Calculated properties

r2SCAN meta-GGA gives the (010) surface of Tb2Si2O7 in P-1 (ending in O (out of 3 O) over O, 2 O (out of 3 O) and Si) (remark: 4f levels left out) a calculated surface gap of 4.60 eV.
r2SCAN meta-GGA predicts that the (01-12) surface of Sr3MgTa2O9 in P-3m1 (ending in half a plane of O over SrTaO) has a calculated surface gap of 3.87 eV.